Formula, System, Method, Remark, ΔBE(Si 2p3/2) relative to Si bound to 2 N and 2 C in BDMADMS vapor [eV]
α-cristobalite SiO2(101) surface with 4.9 single silanol groups per nm², "Si atom (in C3H9NSi; bonded to N and C, and to O of the surface) of the adsorbed product of the step O-SiMe2(NMe2)* + H → O-SiMe(NMe2)* + CH4 (earlier: SiMe2(NMe2)2 binds at O-H and loses NMe2 as HNMe2), surface coverage 0.61 nm⁻²", PBEsol ΔSCF on r2SCAN+rVV10 geometries, not checked against measurements; the product may have lower forms, 1.03